Formula, Space group, System, Theory, Result
NaCl-type InSe, -, -, r²SCAN, plasma energy (minimum over polarisation directions) 6.53 eV; solar-weighted absorptance of a planar surface 37 %
ThGa2C2, P-3m1, -, r²SCAN, "plasma energy (minimum over polarisation directions) 2.08 eV; solar-weighted absorptance of a planar surface 52 %; plasmonic figure of merit −ε′/ε″ at 633 nm 0.00; reflectivity R(λ = 633 nm) 43 %; T_vis (daylight, 10 nm thick film) 22 %"
Pd₃CaSi₂, P6/mmm, "wavelength: 633, thickness: 10", PBEsol, "plasma energy (minimum over polarisation directions) 3.94 eV; reflectivity R(λ = 633 nm) 55 %; plasmonic figure of merit −ε′/ε″ at 633 nm 0.57; color coordinate L* 75; a* (CIE 1976 L*a*b*) 4; b* color value (+ yellow, − blue) 4"
NaSn2, P6/mmm, -, r²SCAN, "plasma energy (minimum over polarisation directions) 3.98 eV; solar-weighted absorptance of a planar surface 27 %; plasmonic figure of merit −ε′/ε″ at 555 nm 0.61; reflectivity R(λ = 555 nm) 76 %; T_vis (daylight, 10 nm thick film) 16 %; reflectance difference between polarizations at 555 nm 26 points"
HfLuSbTe, R3m, "wavelength: 800, thickness: 10", PBEsol, "plasma energy (minimum over polarisation directions) 3.62 eV; reflectivity R(λ = 800 nm) 48 %; plasmonic figure of merit −ε′/ε″ at 800 nm 0.01; color coordinate L* 70; a* (CIE 1976 L*a*b*) 0.00; b* color value (+ yellow, − blue) 8"
Sn₂Pd₂Mg, P3̄m1, "wavelength: 633, thickness: 10", r²SCAN, "plasma energy (minimum over polarisation directions) 4.30 eV; reflectivity R(λ = 633 nm) 53 %; plasmonic figure of merit −ε′/ε″ at 633 nm 0.00; color coordinate L* 79; a* (CIE 1976 L*a*b*) -2; b* color value (+ yellow, − blue) -4"
Zr₄P₃Te₂, R3̄m, "wavelength: 633, thickness: 10", r²SCAN+rVV10, "plasma energy (minimum over polarisation directions) 0.82 eV; reflectivity R(λ = 633 nm) 42 %; plasmonic figure of merit −ε′/ε″ at 633 nm 0.00; color coordinate L* 71; a* (CIE 1976 L*a*b*) 1; b* color value (+ yellow, − blue) -1"
Ta₂SrKO₆, P4/mmm, -, r²SCAN, plasma energy (minimum over polarisation directions) 3.81 eV; solar-weighted absorptance of a planar surface 48 %